Simulation summary

compound  symmetry  case  measured  method  remark  result
Si(001)-(2×1):H surface, apart from the reacting sites  -  reaction Ge2H6(g) → GeH3* + GeH3* (dissociative adsorption) at neighbouring atoms of two dimers in one row (bare Ge and bare Ge), cell cross-section 2.36 nm² parallel to the surface  -  RPBE//r2SCAN+rVV10  not checked against measurements  adsorption energy before reaction (negative if bound) 0.13 eV; ΔE_rxn from the separated reactants to the product -1.64 eV
CoSi (cobalt monosilicide)  No. 198  (301) surface, outer planes as cut: Si/Si/Co/Co at depths of 0.0/0.1/0.4/0.6 Å  CoSi (P213): work function 4.87 eV (polycrystal)  r2SCAN+rVV10//rev-vdW-DF2  not checked against measurements  work function Φ 4.6 eV
tetragonal (P42/nmc) HfO2 with Ga on 12.5% of the cation sites and Nb on 12.5% of the cation sites  -  stress-free, one quasi-random Hf24Ga4Nb4O64 cell  -  r2SCAN+rVV10  the tetragonal cell is distorted, and is tetragonal only on average  effective number of nearest neighbors of O 2.9; mean O bond length 2.067 Å
gas-phase reaction PtMe2(tmeda) → PtMe2 + tmeda  -  tmeda: tetramethylethylenediamine  -  ωB97M(2)//PBE0-D3(BJ)  not checked against measurements  enthalpy of bond dissociation at 298 K 240.3 kJ mol⁻¹
amorphous InGaZnO₄ quenched at 3 K/ps  -  O atom (bonded to 1 In and 3 Zn; 2.88 Å from the defect) at an O vacancy holding one H (charge +1; as H on metal; the missing O was bonded to 1 Ga and 3 Zn; nearest metals Ga at 1.8 Å, Zn at 1.9 Å, Zn at 2.9 Å, Zn at 3.1 Å and Ga at 3.3 Å)  -  LAK on r2SCAN geometries  such values missed their lab check; a learned potential made the glass; includes a lasting rearrangement of the glass  ¹⁷O quadrupolar coupling constant C_Q -0.78 MHz
Nb(OEt)5 adsorbed on α-cristobalite SiO2(101) with 4.9 single silanols per nm²  -  coverage 0.61 per nm², intact  -  rev-vdW-DF2//r2SCAN+rVV10  the same calculation in r2SCAN+rVV10 missed its lab check; counts from the monomer, though the vapour can be largely dimers  adsorption energy, defined as E(adsorbate/surface) − E(surface) − E(free adsorbate) -1.28 eV
wurtzite Al₀.₇₅Sc₀.₂₅N with 8.33% B on the cation sublattice  -  (0001) film, in-plane biaxial strain +1%, a single quasi-random Al₃₂Sc₁₂B₄N₄₈ configuration  -  r2SCAN+rVV10  -  mean in-plane Born effective charge of Al (plane normal to c) 2.62 e; mean Z*_∥(Al), parallel to c 2.78 e; mean in-plane Born effective charge of B (plane normal to c) 2.17 e; mean Z*_∥(B), parallel to c 2.65 e; mean in-plane Born effective charge of Sc (plane normal to c) 3.03 e; mean Z*_∥(Sc), parallel to c 3.28 e
dissociation of adsorbed OSiO into adsorbed SiO and O on the Al/Ir-terminated IrAl(110) surface  -  -  -  optB88-vdW//rev-vdW-DF2  not checked against measurements; a pose that displaces a surface atom is lower  Δ_rE for separately adsorbed species 0.98 eV